Computed values

## Ru (10-14) grain boundary (structure 2) with C at interstitial site 2
LDA (CP2K, unrelaxed, minimal basis) results
specific GB resistivity γ: 0.323 fΩ m²

## a Σ5(210) grain boundary in Cu with C in hole 2 and S for its tight atom
LDA (SIESTA, on a learned potential's structure, single-ζ) results
specific GB resistivity γ: 2.400 fΩ m²

## a (10-12) grain boundary in Ru with S for its tight atom
LDA (SIESTA, unrelaxed, minimal basis) results
specific GB resistivity γ: 0.5217 fΩ m²

## form II of the (11-24) grain boundary in Ru
LDA (SIESTA, on a learned potential's structure, single-ζ) results
specific GB resistivity γ: 0.6414 fΩ m²